Simulation summary

BaAg4Sb2 [R-3m] was studied in DFT-r2SCAN, where its lattice parameter a equals 4.780 Å, its cell parameter along the c axis equals 26.36 Å, its ρ equals 7.760 g/cm^3 and its average nearest-neighbour interatomic distance equals 2.921 Å.

Within DFT-r2SCAN, Nb7C2N5 [Immm] (+1% biaxial strain in the (010) plane) is found to have a lattice parameter a of 3.154 Å, a b-axis length of 4.375 Å, a cell parameter along the c axis of 22.45 Å, a ρ of 7.981 g/cm^3, an average nearest-neighbour interatomic distance of 2.190 Å and a minimum first-shell distance around N of 2.187 Å.

Zr2MnCu [P4/mmm] (P4/mmm ordering, 67% unlike pairs) was studied in DFT-r2SCAN, where its lattice parameter a equals 3.197 Å, its cell parameter along the c axis equals 6.490 Å, its ρ equals 7.532 g/cm^3 and its average nearest-neighbour interatomic distance equals 2.783 Å.

Within DFT-r2SCAN, TiMo2Al2 [P4/mbm] ((110) in-plane biaxial strain of -2.4%) is found to have a lattice parameter a of 6.723 Å, a cell parameter along the c axis of 3.310 Å, a ρ of 6.524 g/cm^3, an average nearest-neighbour interatomic distance of 2.500 Å, a minimum first-shell distance around Al of 2.396 Å and a longest Al–X distance (X = first-shell neighbor) of 2.675 Å.

Within DFT-PBEsol, Sr3V2O8 [C2] ((001) in-plane biaxial strain of +0.8%) is found to have a lattice parameter a of 9.758 Å, a b-axis length of 5.621 Å, a cell parameter along the c axis of 7.396 Å, a ρ of 4.489 g/cm^3, an average nearest-neighbour interatomic distance of 1.882 Å and a minimum first-shell distance around V of 1.696 Å.

Within DFT-r2SCAN, Ta2Sn [I4/mmm] is found to have a lattice parameter a of 3.543 Å, a cell parameter along the c axis of 9.064 Å, a ρ of 14.03 g/cm^3 and an average nearest-neighbour interatomic distance of 2.896 Å.

AgBiF4 [Pmn21] was studied in DFT-PBEsol, where its lattice parameter a equals 3.682 Å, its b-axis length equals 6.416 Å, its cell parameter along the c axis equals 7.195 Å, its ρ equals 7.675 g/cm^3 and its average nearest-neighbour interatomic distance equals 2.347 Å.

Ti2Mn2VFeAl2 [P-4m2] was studied in DFT-r2SCAN (remark: doubtful), where its lattice parameter a equals 4.323 Å, its cell parameter along the c axis equals 6.094 Å, its ρ equals 5.342 g/cm^3 and its average nearest-neighbour interatomic distance equals 2.632 Å.

Ti6Fe5Al [Immm] (P = 4 GPa) was studied in DFT-r2SCAN, where its lattice parameter a equals 4.174 Å, its b-axis length equals 5.942 Å, its cell parameter along the c axis equals 12.51 Å, its ρ equals 6.350 g/cm^3, its average nearest-neighbour interatomic distance equals 2.529 Å and its minimum first-shell distance around Fe equals 2.519 Å.

Fe3Ir [P63/mmc] ((0001) in-plane biaxial strain of +3%) was studied in DFT-r2SCAN, where its lattice parameter a equals 5.217 Å, its cell parameter along the c axis equals 3.909 Å, its ρ equals 12.97 g/cm^3, its average nearest-neighbour interatomic distance equals 2.443 Å, its minimum first-shell distance around Ir equals 2.519 Å and its longest Ir–X distance (X = first-shell neighbor) equals 2.610 Å.

Ge3S2Te4 [P3m1] ((0001) in-plane biaxial strain of -1%) was studied in r²SCAN+rVV10, where its lattice parameter a equals 3.631 Å, its cell parameter along the c axis equals 19.75 Å, its ρ equals 5.835 g/cm^3, its average nearest-neighbour interatomic distance equals 2.649 Å, its minimum first-shell distance around Ge equals 2.475 Å and its longest Ge–X distance (X = first-shell neighbor) equals 2.784 Å.

In the lab, Ni3Al (Pm-3m) shows a = 3.572 Å (AuCu3 I type (L1_2)) and a density of 7.5 g/cm³. Within DFT-PBEsol, γ′-Ni3Al [Pm-3m] is found to have a lattice parameter a of 3.519 Å, a ρ of 7.737 g/cm^3, an average nearest-neighbour interatomic distance of 2.488 Å, a minimum first-shell distance around Ni of 2.488 Å and a longest Ni–X distance (X = first-shell neighbor) of 2.488 Å.

Within DFT-r2SCAN, Rb3NiO2 [P42/mnm] (uniaxial strain ε = +2.25% along [110]) is found to have a lattice parameter a of 6.357 Å, a cell parameter along the c axis of 7.201 Å, a ρ of 3.963 g/cm^3, an average nearest-neighbour interatomic distance of 2.303 Å, a minimum first-shell distance around O of 1.752 Å and a longest O–X distance (X = first-shell neighbor) of 1.765 Å.

HfSeHBr [R3m] was studied in r²SCAN+D3(BJ), where its lattice parameter a equals 3.553 Å, its cell parameter along the c axis equals 20.42 Å, its ρ equals 7.551 g/cm^3 and its average nearest-neighbour interatomic distance equals 2.376 Å.

PNO2F6 [C2/m] was studied in HSE06+D3, where its lattice parameter a equals 8.730 Å, its b-axis length equals 5.681 Å, its cell parameter along the c axis equals 4.904 Å, its ρ equals 2.608 g/cm^3, its average nearest-neighbour interatomic distance equals 1.465 Å and its lattice parameter β (conventional cell) equals 91.09 degrees.

ScWMo4 [C2/m] (uniaxial strain ε = +1% along [001]) was studied in DFT-r2SCAN, where its lattice parameter a equals 10.17 Å, its b-axis length equals 3.170 Å, its cell parameter along the c axis equals 6.446 Å, its ρ equals 10.33 g/cm^3, its average nearest-neighbour interatomic distance equals 2.719 Å and its minimum first-shell distance around W equals 2.781 Å.